Simulation summary

At the a dielectric-dependent hybrid+SOC level, the β-AlGaO₃/β-Al₁.₂₅In₀.₂₅Ga₀.₅O₃ interface grown on β-AlGaO₃(2̄01) shows an electron barrier from the first layer into the second of -0.117 eV, a calculated first layer's gap of 6.335 eV and a calculated second layer's gap of 6.067 eV. At the HSE06+SOC level, the Al₀.₁₂₅Ga₀.₈₇₅As₀.₆₂₅Sb₀.₃₇₅/In₀.₆₈₇₅Al₀.₃₁₂₅As interface grown on InP(110) shows an electron barrier from the first layer into the second of -0.122 eV, a hole barrier from the first layer into the second of 0.392 eV, a calculated first layer's gap of 0.754 eV and a calculated second layer's gap of 1.024 eV. At the a dielectric-dependent hybrid+SOC level, the Ba₀.₅Pb₀.₅Sn₀.₅Ge₀.₅O₃/LaInO₃ interface grown on LaScO₃(001) (remark: this method failed a lab check: barrier for electrons) shows an electron barrier from the first layer into the second of 3.249 eV. According to a dielectric-dependent hybrid+SOC, the K₀.₅Ag₀.₅Ta₀.₅Nb₀.₅O₃/LaGaO₃ interface grown on K₀.₅Ag₀.₅Ta₀.₅Nb₀.₅O₃(001) (remark: this method failed a lab check: barrier for electrons) has an electron barrier from the first layer into the second of 2.112 eV.